First-principles data

| crystal | symmetry | functional | mixing energy relative to In8P3Sb5 and In8As3Sb5 in the Cm structure [meV/atom] |
|---|---|---|---|
| In8As2PSb5 | Cm, monoclinic | r²SCAN | 0.309 |